Calculated properties

| Formula | Method | Remark | Reaction energy relative to isolated adsorbed species, without coadsorbate interactions [eV] |
|---|---|---|---|
| reaction Hf(CH3O)(MeCp)2N* + H* → Hf(MeCp)2N* + CH3OH* on Hf/N-terminated HfN(100) | RPBE//rev-vdW-DF2 | this method puts whole depositions too far uphill; an adsorbate's ring lies on the surface, and has nearly left its metal | 1.99 |